Simulation summary

Calculations on polar orthorhombic (Pca21) HfO₂ with Sc on 12.5% of the cation sites and compensating vacancies on 3.12% of the O sites ((111) film, 0% biaxial strain, Hf₂₈Sc₄O₆₂ SQS cell, homogeneous polarization switching via the tetragonal phase) with LDA (remark: the same calculation in r2SCAN+rVV10 missed its lab check; the tetragonal structure is distorted; real films switch at far lower fields) yield a forward-switching intrinsic E_c, from the steepest gradient of the energy–polarization path of 15.5 MV/cm and an intrinsic coercive field from max. dE/dP along the path, backward switching of 8.1 MV/cm. Calculations on polar orthorhombic (Pca21) ZrO2 with Ho on 6.25% of the cation sites and compensating vacancies on 1.56% of the O sites (stress-free, one quasi-random Zr30Ho2O63 cell, uniform polarization reversal with oxygen crossing the cation planes, through Pbcm) with r2SCAN+rVV10 (remark: this method missed its lab check; real films switch at far lower fields) yield a forward-switching intrinsic E_c, from the steepest gradient of the energy–polarization path of 15.3 MV/cm and an intrinsic coercive field from max. dE/dP along the path, backward switching of 14.0 MV/cm. With r²SCAN, we obtain for polar Pca2₁ ZrO₂ with cation-site fractions of 12.5% Y and 6.25% W (stress-free, single Zr₂₆Y₄W₂O₆₄ special quasirandom structure, collective polarization reversal through the nonpolar tetragonal intermediate) (remark: the same calculation in r2SCAN+rVV10 missed its lab check; the tetragonal structure is distorted; real films switch at far lower fields) a forward-switching intrinsic E_c, from the steepest gradient of the energy–polarization path of 7.3 MV/cm and an intrinsic coercive field from max. dE/dP along the path, backward switching of 8.5 MV/cm. Calculations on polar orthorhombic (Pca21) HfO₂ with Y on 6.25% of the cation sites and compensating vacancies on 1.56% of the O sites ((001) film with ε_xx = ε_yy = +1% in the film plane, one Hf₃₀Y₂O₆₃ SQS supercell, homogeneous reversal via space group Pbcm, O atoms traversing the cation planes) with r²SCAN (remark: the same calculation in r2SCAN+rVV10 missed its lab check; real films switch at far lower fields) yield a forward-switching intrinsic E_c, from the steepest gradient of the energy–polarization path of 19.0 MV/cm and an intrinsic coercive field from max. dE/dP along the path, backward switching of 18.8 MV/cm. Calculations on Pca2_1 ZrO₂:Mg with 3.12% Mg on the cation sublattice and 1.56% compensating plus 1.56% uncompensated V_O on the O sublattice (zero stress, single Zr₃₁MgO₆₂ SQS cell, homogeneous polarization switching with polar and spacer layers interchanged) with LDA (remark: the same calculation in r2SCAN+rVV10 missed its lab check; real films switch at far lower fields) yield a forward-switching intrinsic E_c, from the steepest gradient of the energy–polarization path of 8.5 MV/cm and an intrinsic coercive field from max. dE/dP along the path, backward switching of 7.1 MV/cm. Calculations on layered Y-doped Pca2₁ HfO₂, Y on 12.5% of cation sites filling adjacent cation planes ⊥ b in turn, with compensating vacancies on 3.12% of O sites (Pbcm-mediated uniform switching, O displaced through the metal planes, Hf₂₈Y₄O₆₂ supercell, no external stress) with PBEsol (remark: the same calculation in r2SCAN+rVV10 missed its lab check; real films switch at far lower fields) yield a forward-switching intrinsic E_c, from the steepest gradient of the energy–polarization path of 17.5 MV/cm and an intrinsic coercive field from max. dE/dP along the path, backward switching of 19.7 MV/cm. Calculations on polar orthorhombic HfO₂ (space group 29) with a cation-site Sn fraction of 6.25% ((111) film with ε_xx = ε_yy = -2% in the film plane, one Hf₃₀Sn₂O₆₄ SQS supercell, homogeneous reversal via space group Pbcm, O atoms traversing the cation planes) with r²SCAN (remark: the same calculation in r2SCAN+rVV10 missed its lab check; real films switch at far lower fields) yield a forward-switching intrinsic E_c, from the steepest gradient of the energy–polarization path of 19.2 MV/cm and an intrinsic coercive field from max. dE/dP along the path, backward switching of 18.3 MV/cm. With r²SCAN, we obtain for polar orthorhombic (Pca21) ZrO₂ with Ga on 6.25% of the cation sites and compensating vacancies on 1.56% of the O sites ((001) film with ε_xx = ε_yy = -1% in the film plane, one Zr₃₀Ga₂O₆₃ SQS supercell, homogeneous reversal via space group Pbcm, O atoms traversing the cation planes) (remark: the same calculation in r2SCAN+rVV10 missed its lab check; real films switch at far lower fields) a forward-switching intrinsic E_c, from the steepest gradient of the energy–polarization path of 15.2 MV/cm and an intrinsic coercive field from max. dE/dP along the path, backward switching of 12.3 MV/cm. Calculations on polar Pca2₁ ZrO₂ with cation-site fractions of 6.25% Zn and 6.25% W (stress-free, single Zr₂₈Zn₂W₂O₆₄ special quasirandom structure, collective polarization reversal through the nonpolar tetragonal intermediate) with r²SCAN (remark: the same calculation in r2SCAN+rVV10 missed its lab check; real films switch at far lower fields) yield a forward-switching intrinsic E_c, from the steepest gradient of the energy–polarization path of 6.1 MV/cm and an intrinsic coercive field from max. dE/dP along the path, backward switching of 6.2 MV/cm. With LDA, we obtain for polar orthorhombic (Pca21) ZrO2 with Mg on 3.12% of the cation sites and Ta on 6.25% of the cation sites (stress-free, one quasi-random Zr29Ta2MgO64 cell, uniform polarization reversal through the tetragonal structure) (remark: the same calculation in r2SCAN+rVV10 missed its lab check; real films switch at far lower fields) a forward-switching intrinsic E_c, from the steepest gradient of the energy–polarization path of 10.4 MV/cm and an intrinsic coercive field from max. dE/dP along the path, backward switching of 10.9 MV/cm. With r²SCAN, we obtain for polar orthorhombic (Pca21) HfO2 with Y on 12.5% of the cation sites and Mo on 6.25% of the cation sites (stress-free, one quasi-random Hf26Y4Mo2O64 cell, uniform polarization reversal with the polar and spacer layers swapping roles) (remark: the same calculation in r2SCAN+rVV10 missed its lab check; another path to the same state is lower; real films switch at far lower fields) a forward-switching intrinsic E_c, from the steepest gradient of the energy–polarization path of 12.7 MV/cm and an intrinsic coercive field from max. dE/dP along the path, backward switching of 9.7 MV/cm. With r²SCAN, we obtain for Mg-Hf co-doped wurtzite Al₀.₆₇Sc₀.₃₃N with 4.17% Mg and 4.17% Hf on the cation sites (stress-free, one Al₂₈Sc₁₆Hf₂Mg₂N₄₈ SQS, homogeneous ferroelectric reversal along the path through the layered-hexagonal nonpolar reference) (remark: the same calculation in r2SCAN+rVV10 missed its lab check; probably an upper bound; real films switch at far lower fields) a forward-switching intrinsic E_c, from the steepest gradient of the energy–polarization path of 10.1 MV/cm and an intrinsic coercive field from max. dE/dP along the path, backward switching of 9.0 MV/cm. With r²SCAN, we obtain for polar orthorhombic (Pca21) Hf₀.₅Zr₀.₅O₂ with Sr on 6.25% of the cation sites and compensating vacancies on 3.12% of the O sites ((111)-oriented film at +2% epitaxial strain, biaxial, one Hf₁₅Zr₁₅Sr₂O₆₂ special quasirandom structure, uniform switching in which polar layers become spacers and vice versa) (remark: the same calculation in r2SCAN+rVV10 missed its lab check; real films switch at far lower fields) a forward-switching intrinsic E_c, from the steepest gradient of the energy–polarization path of 5.9 MV/cm and an intrinsic coercive field from max. dE/dP along the path, backward switching of 2.9 MV/cm. With r²SCAN, we obtain for Zn-Sn co-doped wurtzite GaN with 12.5% Zn and 12.5% Sn on the cation sites (stress-free, one Ga₃₆Zn₆Sn₆N₄₈ SQS, homogeneous ferroelectric reversal along the path through the layered-hexagonal nonpolar reference) (remark: the same calculation in r2SCAN+rVV10 missed its lab check; real films switch at far lower fields) a forward-switching intrinsic E_c, from the steepest gradient of the energy–polarization path of 31.8 MV/cm and an intrinsic coercive field from max. dE/dP along the path, backward switching of 31.6 MV/cm. Calculations on lanthanum- and scandium-doped Pca2_1 ZrO₂ with the two dopants on 3.12% and 3.12% of the cation sites respectively and 1.56% of the O sites vacant for charge compensation (zero stress, single Zr₃₀LaScO₆₃ SQS cell, homogeneous polarization switching with polar and spacer layers interchanged) with r²SCAN (remark: the same calculation in r2SCAN+rVV10 missed its lab check; real films switch at far lower fields) yield a forward-switching intrinsic E_c, from the steepest gradient of the energy–polarization path of 8.2 MV/cm and an intrinsic coercive field from max. dE/dP along the path, backward switching of 7.2 MV/cm. Calculations on polar orthorhombic (Pca21) ZrO₂ with La on 6.25% of the cation sites and compensating vacancies on 1.56% of the O sites ((111) film with ε_xx = ε_yy = +2% in the film plane, one Zr₃₀La₂O₆₃ SQS supercell, homogeneous reversal via space group Pbcm, O atoms traversing the cation planes) with PBEsol (remark: the same calculation in r2SCAN+rVV10 missed its lab check; real films switch at far lower fields) yield a forward-switching intrinsic E_c, from the steepest gradient of the energy–polarization path of 16.2 MV/cm and an intrinsic coercive field from max. dE/dP along the path, backward switching of 14.9 MV/cm.